Calculated properties

| Crystal | System | Functional | Remark | Result |
|---|---|---|---|---|
| sulfur on the oxygen site near the a-HfO<sub>2</sub>/1L-MoS<sub>2</sub> interface | 4-coordinated site (all Hf) in amorphous HfO<sub>2</sub>, 1.4 Å away from interface 2 | HSE06+D3(BJ) | one site in one model; a metastable level; includes a wider rearrangement of the stack; this method missed its lab check | E(+1/0) − E<sub>v</sub>, 1L-MoS<sub>2</sub> 1.00 eV; (+1/0) transition level below the conduction band minimum of monolayer MoS<sub>2</sub> 1.12 eV; +1/0 CTL referenced to the VBM of amorphous HfO<sub>2</sub> 1.91 eV; CTL (+1/0) depth below the a-HfO<sub>2</sub> CBM 3.65 eV |
| V_S–H pair near the amorphous Al<sub>2</sub>O<sub>3</sub>/1L MoS<sub>2</sub> heterointerface | d = 1.5 Å from interface 1 into ML MoS<sub>2</sub> | HISS | one site in one model; the same calculation in HSE06 missed its lab check | E(0/-1) − E<sub>v</sub>, 1L-MoS<sub>2</sub> 1.22 eV |
| O vacancy near the interface of an amorphous SiO<sub>2</sub> layer on a MoS<sub>2</sub> monolayer | 1.8 Å into the a-SiO<sub>2</sub> from interface 1 | HSE06+D3(BJ) | one site in one model; one charge is only metastable; includes a wider rearrangement of the stack; this method missed its lab check | E(+1/0) − E<sub>v</sub>, 1L-MoS<sub>2</sub> -0.38 eV |